First-principles data

rhombohedral HgZn$_{3}$Te$_{4}$ (R3m, No. 160) by r2SCAN → energy of formation -0.46 eV/atom
tetragonal Ru$_{4}$PtAl$_{5}$ (P4/mmm, No. 123), on the lattice of Co4PtAl5 by PBEsol → lowest optical phonon at the zone centre (negative if imaginary) 84.17 cm⁻¹
tetragonal Lu$_{3}$FeSb (P4/mmm, No. 123), on the lattice of La3FeSb by PET-OMat-S (machine-learned potential) (remark: without LO-TO splitting) → top optical phonon 152 cm-1
orthorhombic Au$_{3}$Al (Imm2, No. 44) by EAM (force field) (remark: doubtful: it relaxed to a cell whose proportions differ from the given one's by over 8%) → lowest optical phonon at the zone centre (negative if imaginary) 48.00 cm⁻¹
RbLi2OCl (P4/mmm) by LDA (VWN) → hole mass (harmonic mean over directions) 1.758 m_e
orthorhombic Zn$_{2}$HfO$_{4}$ (Cmmm, No. 65) by OFR2 (remark: doubtful) → hole mass (harmonic mean over directions) 1.688 m_e
Ba2AsI (R3m) by HSE06 → computed band gap 2.06 eV
tetragonal WIr (I4$_{1}$/amd, No. 141) by PBEsol → resistivity from phonons at 300 K (in the basal plane) 20.87 μΩ cm, resistivity from phonons at 300 K (along c) 14.89 μΩ cm, electron-phonon coupling constant λ 0.626, electrons' mean free path at 300 K 4.185 nm
Mg3BeP2N6 (P1) by r2SCAN (remark: doubtful) → mean electron mass 0.56 m_e
tetragonal InB$_{3}$N$_{2}$Sb$_{2}$ (P-4m2, No. 115) by MS0 → density of states within about 0.2 eV of the Fermi level 0.098 states/eV per atom
rhombohedral RbCrF$_{6}$ (R-3, No. 148) by PBEsol → volume 15.5 Å³/atom
Zn3MoN4 (I-42m) by PBEsol → shear modulus (Hill average) 60.61 GPa, Young's modulus (Hill average) 161.5 GPa, elastic constant C11 215.9 GPa, elastic constant C12 132.1 GPa, elastic constant C13 134.9 GPa